G₀W₀@r2SCAN (with r2SCAN's spin-orbit coupling added) run on Se₄S₄ in P2/c, #13 finished: calculated smallest direct gap from G0W0 with spin-orbit coupling = 3.03 eV, calculated ΔE_g (direct minus fundamental, SOC-corrected G0W0) = 0.14 eV
G₀W₀@r2SCAN (with r2SCAN's spin-orbit coupling added) run on BaCl2F8 in I422 finished: calculated smallest direct gap from G0W0 with spin-orbit coupling = 8.01 eV, calculated ΔE_g (direct minus fundamental, SOC-corrected G0W0) = 0.13 eV
G₀W₀@r2SCAN (with r2SCAN's spin-orbit coupling added) run on BaZnAsF in P4/nmm finished: calculated smallest direct gap from G0W0 with spin-orbit coupling = 1.22 eV, calculated ΔE_g (direct minus fundamental, SOC-corrected G0W0) = 0.00 eV
G₀W₀@r2SCAN (with r2SCAN's spin-orbit coupling added) run on ordered TlBr₀.₅Cl₀.₅ in R-3m, #166 finished: calculated smallest direct gap from G0W0 with spin-orbit coupling = 3.68 eV, calculated ΔE_g (direct minus fundamental, SOC-corrected G0W0) = 0.00 eV
G₀W₀@r2SCAN (with r2SCAN's spin-orbit coupling added) run on CsF₂ in I4/mmm, #139 finished: calculated smallest direct gap from G0W0 with spin-orbit coupling = 4.28 eV, calculated ΔE_g (direct minus fundamental, SOC-corrected G0W0) = 0.00 eV
G₀W₀@r2SCAN (with r2SCAN's spin-orbit coupling added) run on Li₄Pt₃O₈ in C2/m, #12 finished: calculated smallest direct gap from G0W0 with spin-orbit coupling = 3.14 eV, calculated ΔE_g (direct minus fundamental, SOC-corrected G0W0) = 0.02 eV
G₀W₀@r2SCAN (with r2SCAN's spin-orbit coupling added) run on cubic Rb₂KScF₆ finished: calculated smallest direct gap from G0W0 with spin-orbit coupling = 10.96 eV, calculated ΔE_g (direct minus fundamental, SOC-corrected G0W0) = 0.00 eV
G₀W₀@r2SCAN (with r2SCAN's spin-orbit coupling added) run on CsNaHg₂S₃ in Pmm2, #25 finished: calculated smallest direct gap from G0W0 with spin-orbit coupling = 1.87 eV, calculated ΔE_g (direct minus fundamental, SOC-corrected G0W0) = 0.02 eV
G₀W₀@r2SCAN (with r2SCAN's spin-orbit coupling added) run on TlWF₇ in P3, #143 finished: calculated smallest direct gap from G0W0 with spin-orbit coupling = 7.07 eV, calculated ΔE_g (direct minus fundamental, SOC-corrected G0W0) = 0.04 eV
G₀W₀@r2SCAN (with r2SCAN's spin-orbit coupling added) run on TlIO₃ in R3m, #160 finished: calculated smallest direct gap from G0W0 with spin-orbit coupling = 4.15 eV, calculated ΔE_g (direct minus fundamental, SOC-corrected G0W0) = 0.00 eV
G₀W₀@r2SCAN (with r2SCAN's spin-orbit coupling added) run on CsLiHfO3 in Cmcm finished: calculated smallest direct gap from G0W0 with spin-orbit coupling = 6.99 eV, calculated ΔE_g (direct minus fundamental, SOC-corrected G0W0) = 0.09 eV
G₀W₀@r2SCAN (with r2SCAN's spin-orbit coupling added) run on LuMg₂NbN₄ in C2/c, #15 finished: calculated smallest direct gap from G0W0 with spin-orbit coupling = 2.12 eV, calculated ΔE_g (direct minus fundamental, SOC-corrected G0W0) = 0.13 eV
G₀W₀@r2SCAN (with r2SCAN's spin-orbit coupling added) run on Li₂ZnSnSe₄ in Pc, #7 finished: calculated smallest direct gap from G0W0 with spin-orbit coupling = 3.03 eV, calculated ΔE_g (direct minus fundamental, SOC-corrected G0W0) = 0.00 eV
G₀W₀@r2SCAN (with r2SCAN's spin-orbit coupling added) run on Na2TeI6 in R-3 finished: calculated smallest direct gap from G0W0 with spin-orbit coupling = 2.80 eV, calculated ΔE_g (direct minus fundamental, SOC-corrected G0W0) = 0.15 eV
G₀W₀@r2SCAN (with r2SCAN's spin-orbit coupling added) run on CsLiHg₂S₃ in Pmm2, #25 finished: calculated smallest direct gap from G0W0 with spin-orbit coupling = 2.12 eV, calculated ΔE_g (direct minus fundamental, SOC-corrected G0W0) = 0.05 eV
G₀W₀@r2SCAN (with r2SCAN's spin-orbit coupling added) run on Ca₂I₂O₇ in C2/m, #12 finished: calculated smallest direct gap from G0W0 with spin-orbit coupling = 5.11 eV, calculated ΔE_g (direct minus fundamental, SOC-corrected G0W0) = 0.07 eV